Simulation summary

crystal	space group	case	functional	remark	result
GeBiSbTe4	R3m, #160	-	PET-OMat-S (machine-learned potential)	doubtful: it includes the strain energy of another functional's geometry	formation energy per atom -0.2 eV/atom
lanthanum dicarbide	-	thin (110)-oriented layer, ≈14-Å-thick layer	PBE	-	WF 2.4 eV
In3Ga3S2Se4	Cm, #8	-	r2SCAN+D3(BJ)	-	unit-cell edge length a 16.66 Å; length of lattice vector b 3.814 Å; c-axis lattice parameter 12.02 Å; theoretical density 4.942 g/cm³; average nearest-neighbor distance ⟨dNN⟩ 2.472 Å; lattice angle β of the conventional cell 124.8 °
Hg3S2Te	P3m1, #156	(11-20) surface plane, 6.6 Å thick film	PBEsol	doubtful: it includes the strain energy of another functional's geometry	E_surf 0.3 J m⁻²
w-boron nitride	-	(11-20) surface plane, 8.9 Å thick film	LDA	doubtful: it includes the strain energy of another functional's geometry	E_surf 2.7 J m⁻²
WMoO6	P4mm, #99	neutral W monovacancy (VW), simulation box of 32 atoms	PBEsol	-	mean radial displacement of the defect's first coordination shell (positive outward) -0.397 Å; maximum change in position of a host atom 1.671 Å
indium phosphide	-	(110) surface plane, 22.9 Å thick film	PBEsol	-	average nearest-neighbor distance ⟨dNN⟩ 2.532 Å; slab thickness between the outermost nuclei 21.25 Å; smallest interatomic separation 2.507 Å
zinc-blende SnGe	-	-	PBEsol	-	electronic density of states near the Fermi level (within about 0.4 eV) 0.085 states/eV per atom